| formula | space group | system | functional | remark | energy of substitution [eV] |
|---|---|---|---|---|---|
| rock-salt niobium(IV) carbide | - | molybdenum replacing niobium, 1-in-16 replacement | rev-vdW-DF2 | doubtful: it includes the strain energy of another functional's geometry | 1.34 |
| GeCSi6 | R3 | gallium replacing germanium, 1-in-4 replacement | DFT (PBE) | - | -0.01 |
| GeSi2C2Sn | P3m1 | P substituting for C (next to 4 Si), 1 in 8 | LAK | doubtful: it includes the strain energy of another functional's geometry | -1.15 |
| lithium aluminum disulfide | P3m1 | lead replacing aluminum, 1-in-9 replacement | SevenNet-l3i5 (machine-learned potential) | - | 1.29 |
| B1 barium sulphide | - | bromine replacing sulfur, 1-in-16 replacement | DFT (PBE) | doubtful: it includes the strain energy of another functional's geometry | 0.84 |
| TiSSe | P3m1 | bromine replacing selenium (site 3 of 3), 1-in-12 replacement | optB88-vdW | doubtful: it includes the strain energy of another functional's geometry | -0.74 |
| IGZO | R3m | silicon replacing gallium, 1-in-4 replacement | DFT (PBEsol) | - | -1.11 |
| zinc(II) sulfide | R3m | arsenic replacing sulfur, -1% biaxial strain in the (111) plane, 1/16 doping | DFT (PBE) | doubtful: it includes the strain energy of another functional's geometry | 2.69 |
| Ge2TiSnO6 | R3m | niobium replacing titanium, 1-in-4 replacement | SevenNet-l3i5 (machine-learned potential) | - | 1.36 |
| Al4PAs2Sb | R3m | silicon replacing antimony, 1-in-4 replacement | DFT (PBE) | doubtful: it includes the strain energy of another functional's geometry | 0.53 |
| Y2Ti2GeSi | P4mm | gallium replacing germanium, 1-in-4 replacement | DFT-LDA | - | 1.05 |
| ordered Ta0.5Nb0.5Al3 | C2/m | zinc replacing aluminum (next to 8 Al, 1 Nb and 3 Ta), 1-in-18 replacement | DFT (PBEsol) | - | 0.38 |
| Nb4As3P | C2 | Se substituting for As (site 2 of 2), 1 in 12 | r2SCAN meta-GGA | - | -0.03 |
| Fe4PtNi3 | Cmmm | Ir substituting for Pt, 1 in 4 | MACE-MPA-0 (machine-learned potential) | - | 0.42 |
| Si6GeSn5 | P3m1 | Mg substituting for Sn (site 5 of 5), 1 in 15 | DFT (PBE) | doubtful | 1.06 |
| Hf2TiCN2 | P3m1 | germanium replacing carbon, 1-in-4 replacement | MACE-MPA-0 (machine-learned potential) | - | 3.76 |
| AuAlAsBr | Cc | Ga substituting for Al, 1 in 8 | DFT (PBEsol) | - | 0.51 |
| WSSe | P3m1 | phosphorus replacing sulfur (site 3 of 4), 1-in-12 replacement | PET-OMat-S+D3(BJ) (machine-learned potential) | - | 1.44 |
| Si4GeC | Pm | gallium replacing silicon (site 7 of 8), 1-in-24 replacement | DFT (PBEsol) | doubtful | -0.25 |
| LiAg | R-3m | indium replacing lithium, 1-in-16 replacement | PET-OMat-S (machine-learned potential) | - | -0.13 |
| Cs3AlF6 | Fm-3m | O substituting for F, 1 in 24 | DFT (PBE) | - | 4.19 |
| In3AsSb2 | Cm | tellurium replacing antimony, +2.25% biaxial strain in the (001) plane, 1/10 doping | r²SCAN+D4 | doubtful: it includes the strain energy of another functional's geometry | -0.22 |
| ordered Si0.75Ge0.25O2 | Cmmm | bismuth replacing silicon (site 2 of 2), 1-in-6 replacement | DFT-LDA | doubtful: it includes the strain energy of another functional's geometry | 8.80 |
| indium(III) phosphide | - | mercury replacing indium, 1-in-16 replacement | DFT (PBEsol) | doubtful: it includes the strain energy of another functional's geometry | 1.25 |
| NbW2MoSe8 | Pmm2 | S substituting for Se (site 1 of 4), 1 in 16 | rev-vdW-DF2 | doubtful: it includes the strain energy of another functional's geometry | -0.71 |
| GaAlNAs | R3m | Hg substituting for Al, 1 in 7 | PET-MAD-S 1.6 (machine-learned potential) | - | 1.56 |
| monoclinic hafnium dioxide | P21/c | fluorine replacing oxygen (4-fold site), 1-in-16 replacement | SevenNet-0 (machine-learned potential) | - | 1.37 |
| ScCd3 | P63/mmc | zirconium replacing scandium, 1-in-6 replacement | optB88-vdW | doubtful: it includes the strain energy of another functional's geometry | 0.56 |
| In4P2AsSb | P1 | tin replacing antimony, 1-in-4 replacement | r²SCAN+rVV10 | doubtful: it includes the strain energy of another functional's geometry | 1.00 |
| C15 ZrZn2 | - | silver replacing zinc, 1-in-16 replacement | DFT (PBEsol) | - | 0.51 |
| Ga4AlB3N8 | Pmm2 | germanium replacing gallium (site 2 of 3), 1-in-8 replacement | PET-OMat-S (machine-learned potential) | - | 1.04 |
| Ba2SnTiO6 | P4mm | chlorine replacing oxygen (next to 2 Sn), 1-in-24 replacement | DFT (PBE) | - | 3.97 |